Simulation summary

* zinc-blende GaP, C_{Ga}, charge +1: DFT (PBEsol) nearest-neighbor C–P distance (4 P atoms) 1.98 Å, stretching force constant between carbon and each of its 4 nearest phosphorus atoms 4.3 eV/Å²
* zinc-blende InP (F-43m), C on In's site, charge +1: DFT (r2SCAN) nearest-neighbor C–P distance (4 P atoms) 1.99 Å, stretching force constant between carbon and each of its 4 nearest phosphorus atoms 3.5 eV/Å²